First-principles data

pristine (-111) facet of m-ZrO2, surface Zr atom (bonded to 6 O and H, and to N of the adsorbate; 1.3 Å below the adsorbate-free surface's top heavy atom) beside the adsorbed product of the step SiMe3(NMe2) → SiMe3* + NMe2*, surface coverage 0.75 nm⁻² | r²SCAN+rVV10 (remark: the product may have lower forms) | minimum bond distance r_min(Zr–O): 2.08 Å | longest Zr-O bond distance: 2.27 Å | length of the Zr–H bond: 2.34 Å | Zr–N(ads) bond length: 2.28 Å